Calculated properties

Calculations on rhombohedral CuNa₇F₉ (R3m) with r²SCAN yield a mass density of 3.11 g/cm³, an energy above the convex hull of competing phases of 31 meV/atom and a cohesive energy of the solid of 3.88 eV/atom. Calculations on monoclinic MnOF₂·2H₂O (C2/m) with r2SCAN+rVV10 yield a mass density of 3.01 g/cm³ and a cohesive energy of the solid of 3.92 eV/atom. With vdW-DF3-opt2, we obtain for rhombohedral CdSr₃Cl₈ (R3̄m) a mass density of 3.11 g/cm³. With r2SCAN+rVV10, we obtain for trigonal Al₃BiO₆ (P3̄) a mass density of 5.65 g/cm³, an energy above the convex hull of competing phases of 74 meV/atom and a cohesive energy of the solid of 5.89 eV/atom. Calculations on Zr5Ge2Te4 (R-3m) with GGA-PBE yield a mass density of 6.76 g/cm³, an energy above the convex hull of competing phases of 51 meV/atom, a cohesive energy of the solid of 5.21 eV/atom and an electronic density of states at the Fermi level N(EF) of 0.65 per eV per atom. With GGA-PBE, we obtain for Rb2PtC2 (P-3m1) a mass density of 4.77 g/cm³, an energy above the convex hull of competing phases of -49 meV/atom and a cohesive energy of the solid of 4.64 eV/atom. With r²SCAN, we obtain for SrV2O6 (Cc) a mass density of 3.99 g/cm³, an energy above the convex hull of competing phases of 47 meV/atom and a cohesive energy of the solid of 5.90 eV/atom. With r2SCAN+U+rVV10, we obtain for ilmenite cobalt(II) titanate a mass density of 5.01 g/cm³ and an energy above the convex hull of competing phases of -11 meV/atom. As measured, it has a density of 5 g/cm³. Calculations on half-Heusler SnPdZr with r²SCAN yield a mass density of 8.18 g/cm³, an energy above the convex hull of competing phases of -165 meV/atom and a cohesive energy of the solid of 5.21 eV/atom. In the lab, it shows a density of 8.32 g/cm³ (AgAsMg type, powder, X-ray density). With r²SCAN, we obtain for orthorhombic Mn₄O₂I₃Br (Amm2) a mass density of 4.67 g/cm³, an energy above the convex hull of competing phases of 79 meV/atom and a cohesive energy of the solid of 3.61 eV/atom. With r²SCAN, we obtain for Bi3O3(OH)F2 (Cm) (no spin) a mass density of 8.00 g/cm³ and a cohesive energy of the solid of 3.83 eV/atom. With r2SCAN+U, we obtain for tetragonal magnesium metaborate (I4̄) a mass density of 3.16 g/cm³.